Simulation summary

Q: What does r2SCAN+rVV10 give for Au3Cs2 [No. 64]?
A: The energy of formation is -0.29 eV/atom.

Task: estimate the r2SCAN result for PbZr3O8 [I-42m].
Answer: energy of formation -3.00 eV/atom

Q: What does r2SCAN give for ScLaGe [No. 139] (no spin)?
A: The energy of formation is -0.80 eV/atom.

Q: What does r2SCAN+D4 give for VSbO4 [No. 15]?
A: The energy of formation is -2.05 eV/atom.

Task: estimate the r2SCAN+rVV10 result for Mg5N2Te2 [No. 55].
Answer: energy of formation -0.90 eV/atom

Q: What does r2SCAN+rVV10 give for NaHS4 [No. 2]?
A: The energy of formation is -0.36 eV/atom.

Q: What does r2SCAN+U give for Fe15CdMgGe7O32 [No. 160]?
A: The energy of formation is -1.74 eV/atom.

Q: What does r2SCAN+rVV10 give for AgK2P [No. 63]?
A: The energy of formation is -0.44 eV/atom.

Task: estimate the r2SCAN+rVV10 result for NbRb3TeS3 [No. 216].
Answer: energy of formation -1.29 eV/atom

Q: What does r2SCAN+rVV10 give for K2ZnN4 [No. 123]?
A: The energy of formation is -0.08 eV/atom.

Q: What does HSE06 give for LuSeI [No. 59]?
A: The energy of formation is -1.85 eV/atom.

Task: estimate the r2SCAN result for Ga4Li2NaSbTe6 [No. 1].
Answer: energy of formation -0.64 eV/atom